Simulation summary

* Ni8N (space group Fm-3m), (111) surface, 16.4 Å film: r²SCAN+rVV10 work function Φ 5.23 eV
* Ba₃Sr₂Pt, (100) slab, thickness ≈ 9 Å, indices referred to the ordered cell, Rb substituted for the outermost Ba: r²SCAN work function Φ 2.24 eV
* Pt₅In, (010) slab, ca. 12 Å thick, outermost platinum exchanged for nickel: HISS (remark: doubtful) work function Φ 3.59 eV
* Ta3WMo2, (100) film, about 9 Å thick (on the ordered crystal's own axes), with Ru for the outermost Mo: r²SCAN work function Φ 4.63 eV
* PdCu8, (100) film, about 12 Å thick ({110} on the underlying cubic axes), with Au for the outermost Cu: MS-PBEl work function Φ 4.89 eV
* Hf2Ti3CN4 (space group I4mm), (110) surface, 6.5 Å film: r²SCAN work function Φ 2.60 eV
* AuInSb(112̄0) surface (space group P3m1), d_slab = 10.1 Å: LDA work function Φ 4.58 eV
* YRh₄Ge₂(001) surface (space group P4₂/mnm), d_slab = 3.8 Å: HISS work function Φ 4.59 eV
* Sc5Ir4Pd (space group P4/mmm), (110) surface, 4.5 Å film: r²SCAN work function Φ 3.78 eV
* MnFe₂Co₃(010) surface (space group Cmmm), d_slab = 6.0 Å: r²SCAN work function Φ 4.82 eV
* MoN2 (space group P-6m2), (11-20) surface, 8.7 Å film: PBEsol work function Φ 3.41 eV
* CaPtP(112̄0) surface (space group P6̄m2), d_slab = 4.0 Å: PBEsol work function Φ 3.97 eV